Simulation summary

Compound & Symmetry & Case & Functional & Remark & Result \\
\hline
monoclinic HfO2 & P21/c & H on O's site, on the 4e site with 3 Hf + 1 O neighbours at a mean 2.19 Å, with the pure elements as reservoirs & rev-vdW-DF2 with HSE06 band edges & not checked against measurements & formation energy (E$_{F}$ = E$_{g}$/2) 4.05 eV; q minimizing the formation energy E$_{f}$(q) at E$_{F}$ = E$_{g}$/2 above the VBM 1 e \\
added Mo atom in a-Pd$_{80}$Si$_{20}$ & - & relaxed from the largest voids, site-averaged & DFT-r2SCAN & not checked against measurements; a learned potential made the glass; the electronic state varies in some hops & solution energy at the transition state of the lowest-barrier hop (bulk Mo reference) 2.45 eV \\
clean GaN(10$\bar{1}$0) & - & N atom (in C6H18HfN3; bonded to 2 C and Hf) of the adsorbed product of the step Hf(NMe2)4 → Hf(NMe2)3* + NMe2*, at a coverage of 1.01/nm² & HSE06 ΔSCF on r²SCAN+rVV10 geometries & its lab check passed, but had no case like this; the product may have lower forms & N 1s BE (vs. E$_{vac}$ of the adsorbate-free surface, one-point calibration to experiment) 403.31 eV; XPS chemical shift of N 1s from the substrate component 1.52 eV \\
AlMe2Cl adsorbed on AlN(10-10), with one F on each top Al and one H on each top N & - & molecularly adsorbed at 1.08 per nm² & RPBE-D3//r²SCAN+rVV10 & not checked against measurements; counts from the monomer, though the vapour can be largely dimers & adsorption energy, defined as E(adsorbate/surface) − E(surface) − E(free adsorbate) -0.91 eV \\
(101) surface of α-cristobalite SiO$_{2}$ with a single-silanol density of 4.9 nm⁻² & - & O atom (in C2H5Cl2HfO2; bonded to H, C and Hf) of the adsorbed product of the step O-HfCl3* + glycol → O-HfCl2(OCH2CH2OH)* + HCl (earlier: HfCl4 binds at O-H and loses Cl as HCl), at a coverage of 0.61/nm² & HSE06 ΔSCF on r²SCAN+rVV10 geometries & its lab check passed, but had no case like this; the product may have lower forms & O 1s BE (vs. E$_{vac}$ of the adsorbate-free surface, one-point calibration to experiment) 540.28 eV; XPS chemical shift of O 1s from the substrate component 2.33 eV \\
the reaction SiH2N(CH3)2* → SiHN(CH3)2* + H* on Si-terminated hexagonal MoSi2(10-11) & - & - & harmonic transition-state theory on RPBE//rev-vdW-DF2 & the surface itself rearranges & log10(k$_{f}$/s⁻¹) at 200 °C 13.0; log10(k$_{f}$/s⁻¹) at 300 °C 13.1; log10(k$_{f}$/s⁻¹) at 400 °C 13.1; base-10 logarithm of the per-site reverse rate constant in s⁻¹ at 300 °C and unit coverages 8.6 \\
CH$_{2}$CCH_ads on ruthenium (10$\bar{1}$1) & - & - & rev-vdW-DF2 & this method missed its lab check & formation energy w.r.t. CH$_{4}$(g) + H$_{2}$(g) 1.94 eV \\
N on O's site in amorphous Ga-Zn oxide (Ga:Zn = 1:5) & - & at an O site originally bonded to Zn at 1.82 Å, Zn at 2.05 Å, Zn at 2.12 Å, Zn at 2.18 Å, Fermi level at the conduction band minimum, against ½N2 and ½O2 & DFT-HSE06 & a learned potential made the glass; not checked against measurements, and a related check on crystals missed; a single hole may be bound too weakly; one site in one model & formation energy of the defect in the 0 charge state 4.46 eV \\